| compound | space group | method | calculated energy band gap [eV] |
|---|---|---|---|
| Rb2Zn2W3O12 | R3 | DD-r²SCANH with spin-orbit coupling | 7.56 |
| NaNbSe2 | P63/mmc | optB86b-vdW | 0.52 |